HISS run on tetragonal GeP in I4mm finished: N(E) within ~0.4 eV of EF = 0.189 states/eV per atom
r²SCAN run on CrWSb₄ in I422 finished: N(E) within ~0.4 eV of EF = 0.573 states/eV per atom, spin polarization P close to the Fermi level = 2.09 %, highest Γ-point phonon frequency of the simulation cell = 183.6 cm^-1, largest atomic spin magnetic moment = 3.339 μB, energy relative to the composition-weighted average of CrSb₂ and WSb₂ in their I4/mcm forms = -11.92 meV/atom
r²SCAN run on Y6Pb3O2 in I4/mmm finished: N(E) within ~0.4 eV of EF = 0.496 states/eV per atom
r²SCAN+SOC run on Hf₆ScInN₂ in Amm2 finished: N(E) within ~0.4 eV of EF = 0.568 states/eV per atom
PBEsol run on W₂V₂Ge₃Si₅ in P4mm finished: N(E) within ~0.4 eV of EF = 0.326 states/eV per atom, Hill-averaged shear modulus GH = 152.6 GPa, Hill Young's modulus EH = 362.0 GPa, C11 = 421.4 GPa, C12 = 43.91 GPa, C13 = 95.08 GPa
HSE06 run on VHfTaC₃ in P3̄m1 finished: N(E) within ~0.4 eV of EF = 0.233 states/eV per atom
AM05 run on V₂MnIr₂Ru in I4mm finished: N(E) within ~0.4 eV of EF = 1.222 states/eV per atom, spin polarization P close to the Fermi level = -14.32 %, largest atomic spin magnetic moment = 3.405 μB
r²SCAN run on MgRhCu2 in P4/mmm finished: N(E) within ~0.4 eV of EF = 0.494 states/eV per atom
PBEsol run on InGaV₂As₄ in Amm2 finished: N(E) within ~0.4 eV of EF = 0.583 states/eV per atom, spin polarization P close to the Fermi level = 75.96 %, Hill-averaged shear modulus GH = 13.29 GPa, Hill Young's modulus EH = 37.20 GPa, highest Γ-point phonon frequency of the simulation cell = 307.2 cm^-1, largest atomic spin magnetic moment = 1.740 μB
r²SCAN run on Zr₈AgAuIn₂ in C2/m, under biaxial strain of +3% in the (001) plane, other dimensions fixed finished: N(E) within ~0.4 eV of EF = 0.949 states/eV per atom, average of the two in-plane principal stresses (tension taken as positive) = 5.178 GPa
HSE06 run on Sc3AuIn2 in P4/mmm finished: N(E) within ~0.4 eV of EF = 0.584 states/eV per atom
LDA (VWN) run on Ca4GeP in P4/mmm finished: N(E) within ~0.4 eV of EF = 0.415 states/eV per atom
PBEsol run on Ta₈AlGaGe₂ in P422 finished: N(E) within ~0.4 eV of EF = 0.595 states/eV per atom
LDA run on Cd5Sn3Se8 in R-3m, +1.5% biaxial strain in the (0001) plane finished: N(E) within ~0.4 eV of EF = 0.140 states/eV per atom, elastic strain energy = 3.023 meV/atom, average of the two in-plane principal stresses (tension taken as positive) = 1.388 GPa
HSE06 run on YSi₂ in Fddd finished: N(E) within ~0.4 eV of EF = 0.360 states/eV per atom
r²SCAN+rVV10 run on Hf2Ti3NbN6 in P-6m2 finished: N(E) within ~0.4 eV of EF = 0.325 states/eV per atom
BEEF-vdW run on Cr8Al3C in P422 finished: N(E) within ~0.4 eV of EF = 0.989 states/eV per atom
PBEsol run on Ag2ZnGeTe4 in I-42m finished: N(E) within ~0.4 eV of EF = 0.221 states/eV per atom, highest Γ-point phonon frequency of the simulation cell = 216.6 cm^-1
HSE06 run on HfTa₂C₃ in P3̄m1 (remark: doubtful) finished: N(E) within ~0.4 eV of EF = 0.211 states/eV per atom
rVV10 run on TiVS4 in P2/m finished: N(E) within ~0.4 eV of EF = 0.522 states/eV per atom, spin polarization P close to the Fermi level = 51.74 %, largest atomic spin magnetic moment = 0.904 μB
PBEsol run on TaTi₅C₄Si₂ in P3m1 finished: N(E) within ~0.4 eV of EF = 0.299 states/eV per atom, Hill-averaged shear modulus GH = 146.2 GPa, Hill Young's modulus EH = 355.3 GPa, C11 = 381.1 GPa, C12 = 107.7 GPa, C13 = 128.4 GPa
HISS+SOC run on La₃SbBiAs in C2/c, external pressure of 1 GPa finished: N(E) within ~0.4 eV of EF = 0.114 states/eV per atom
HSE06 run on Sr₂Zn₄AlGaGe₂ in Amm2 finished: N(E) within ~0.4 eV of EF = 0.197 states/eV per atom, highest Γ-point phonon frequency of the simulation cell = 322.3 cm^-1, energy relative to the composition-weighted average of SrZn₂GaGe and SrZn₂AlGe in their I4mm forms = 1.263 meV/atom
r²SCAN run on Sc₃Ti₃W₂Zn₄ in I4/mmm finished: N(E) within ~0.4 eV of EF = 0.884 states/eV per atom, spin polarization P close to the Fermi level = 3.98 %, highest Γ-point phonon frequency of the simulation cell = 263.7 cm^-1, largest atomic spin magnetic moment = 1.189 μB